Computed values

bare CoSi2(111), ending in a Si-Co-Si trilayer, Cl atom (in Cl3Nb; bonded to Nb, and to Si of the surface; one of 2 alike) of reacted NbCl5 (split into Cl3Nb (on Co and Si) and 2 × Cl (on Si)), coverage 0.91 per nm² by r2SCAN ΔSCF on r2SCAN+rVV10 geometries (remark: its lab check passed, but had no case like this; other products may be lower) → core-level Cl 2p3/2 binding energy (from the Fermi level, calibrated to one measured line) 198.49 eV